{"compound": "monoclinic IrLa₂O₆", "space_group": "P2₁/c, no. 14", "method": "r2SCAN", "formation energy [eV/atom]": -2.48}